HSE12s gives the (010) surface plane of InAl4As3Sb2 (Imm2) (film 4.2 angstroms in thickness) a calculated band gap of 1.96 eV. hybrid DFT (HSE06) predicts that Mg substituting for Sc (8-fold site) in Sc4IrPt2Zn (R-3m) (1 in 16) has a density of states within about 0.4 eV of the Fermi level of 0.349 states/eV per atom. r2SCAN-L predicts that the point defect P_Si (site 5 of 7) in ordered Ge0.0625Si0.9375 (R3) (substituted fraction x = 1/30) (remark: doubtful: it includes the strain energy of another functional's geometry) has a substitution energy of 0.03 eV. DFT (LDA) predicts that the point defect Va_In^0 in MgLaZnIn2 (I-4m2) (25-atom supercell, elemental reference states) (remark: doubtful: it includes the strain energy of another functional's geometry) has a defect formation energy of 1.15 eV.